Within DFT (PBEsol), Zn$_2$Mg$_3$S$_2$SeTe$_2$ (Cm, #8) is found to have a computed energy band gap of 1.25 eV.

CaSrS$_2$O$_8$ (P$\bar{3}$m1, #164) was studied in DFT (PBEsol) (remark: without LO-TO splitting), where its ω$_{max}$(Γ) equals 1180 cm-1.

In$_5$PAs$_2$Sb$_2$ (Imm2, #44) (under +2.4% shear between [100] and [001]) was studied in DFT (PBEsol), where its computed energy band gap equals 0.00 eV.

Zr$_3$Sc (Pmm2, #25) (lattice fixed to that of YZr$_3$) was studied in hybrid DFT (HSE06) (remark: doubtful: the average over energy may be far from the value at the Fermi level itself, and can even change the other way), where its average DOS within approximately ±0.2 eV of the Fermi level equals 0.612 states/eV per atom and its average Fermi velocity equals 3.598 10⁵ m/s.

Ru$_2$NbV$_3$ (P4/mmm, #123) was studied in SG4, where its E$_{form}$ equals -0.19 eV per atom.

scandium(III) selenide (Sc$_2$Se$_3$) (Pnma, #62) (+4.5% (001) biaxial strain, out-of-plane dimension fixed) was studied in SevenNet-0 (machine-learned potential), where its min. optical phonon freq. at Γ (imag. as negative) equals 20.78 cm-1.

Ga$_3$La$_2$Ca (P4/mmm, #123) was studied in hybrid DFT (HSE06), where its E$_{form}$ equals -0.55 eV per atom.

BaAg2S2 (I4/mmm) was studied in DFT (PBEsol) (remark: without LO-TO splitting), where its ω$_{max}$(Γ) equals 267 cm-1.